crystal; symmetry; system; theory; remark; depth of the conduction band minimum below the vacuum level in semilocal DFT [eV]; semilocal ionisation potential IP = E_vac − EV [eV]; expt.
CaHgO2; R-3m; (01-12) surface; r2SCAN+rVV10; -; 2.74; 5.64; -
K3VO4; I-42m; (100) surface; r2SCAN+rVV10; "a learned potential puts a cut that couldn't be used 0.11 J/m² lower; the crystal distorts in a learned potential"; 2.00; 6.22; -
orthorhombic indium vanadate(011); -; -; r2SCAN+rVV10; -; 4.80; 8.37; -
Y2CS(10-14); #166; -; DFT-r2SCAN; -; 3.50; 3.63; -
BaLa2MgO5(013); #71; -; r2SCAN+rVV10; about 0.4 eV less on a face of like energy; 1.96; 4.92; -
Cu3ScSe3; R-3; (0001) surface; r2SCAN+rVV10; about 0.8 eV less on a face of like energy; 4.54; 5.55; -
BaIn2Te2S2(011); #66; -; r2SCAN+rVV10; -; 3.93; 5.93; -
Bi2WO6; C2/m; (20-1) surface; r2SCAN+rVV10; -; 4.64; 6.99; -
yttrium sesquibromide(20-1); #12; -; r2SCAN+rVV10; -; 3.04; 3.85; -
orthorhombic magnesium germanium nitride(010); -; -; DFT-r2SCAN; -; 2.61; 5.93; -
PbMgCdO4(110); #74; -; r2SCAN+rVV10; -; 5.01; 6.25; -
Sc3InS6(11-20); #146; -; r2SCAN+rVV10; a learned potential puts a cut that couldn't be used 0.38 J/m² lower; 5.02; 6.78; -
MnMo2Se4(20-1); #12; -; r2SCAN+rVV10; about 0.4 eV less on a face of like energy; 4.27; 4.58; -
Cd4OS3; Pmn21; (110) surface; r2SCAN+rVV10; about 0.4 eV less on a face of like energy; 5.28; 6.43; -
NaSmSe2(10-14); #166; -; r2SCAN+rVV10; "about 1.7 eV less on a face of like energy; 4f levels left out"; 3.17; 5.27; -
CaMn2Bi2(11-1); #11; -; r2SCAN+rVV10; about 0.4 eV less on a face of like energy; 3.76; 3.91; -
SmBiO4(021); #15; -; DFT-r2SCAN; 4f levels left out; 5.25; 6.49; -
RbUO3Br(001); #11; -; r2SCAN+rVV10; -; 5.19; 7.31; -
Ba4In2Te2S5; P4/mbm; (100) surface; r2SCAN+rVV10; about 1.3 eV less on a face of like energy; 2.70; 5.09; -
CdGaSbS(11-20); #160; -; r2SCAN+rVV10; -; 4.35; 4.87; -
TlLaHfO4; P4/nmm; (001) surface; r2SCAN+rVV10; -; 1.76; 4.26; -
MgZn2S3(100); #36; -; r2SCAN+rVV10; -; 3.44; 6.68; -
TlNbOI4(100); #5; -; r2SCAN+rVV10; -; 5.41; 6.01; -
weberite-type La3TaO7; Cmcm; (101) surface; DFT-r2SCAN; -; 2.05; 6.04; -
bismuth metasilicate(310); #36; -; DFT-r2SCAN; about 1.4 eV less on a face of like energy; 3.47; 6.78; -
zincblende cadmium selenide(110); -; -; r2SCAN+rVV10; -; 4.85; 5.92; CdSe (wurtzite, P63mc): electron affinity = 4.95 eV (300 K), ionisation energy = 6.62 eV ((110) face, photothreshold)
pyrochlore Ho2Mn2O7(110); -; -; r2SCAN+rVV10; 4f levels left out; 4.39; 6.23; -
Ca2CdP2(130); #36; -; r2SCAN+rVV10; -; 1.92; 3.50; -
β-chromium arsenate(100); -; -; r2SCAN+rVV10; "about 1.4 eV more on a face of like energy; a learned potential puts a cut that couldn't be used 0.24 J/m² lower"; 3.47; 5.91; -
two-layer pseudowollastonite (calcium metasilicate); #15; (10-1)-oriented surface; r2SCAN+rVV10; -; 2.40; 7.78; -
chalcopyrite BeSnAs2(110); #122; -; r2SCAN+rVV10; -; 4.24; 5.11; -
La3Ga5SnO14; P321; (10-10) surface; r2SCAN+rVV10; "from the mean of two faces 0.9 eV apart; about 1.0 eV less on a face of like energy; a learned potential puts a cut that couldn't be used 0.20 J/m² lower"; 3.44; 7.54; -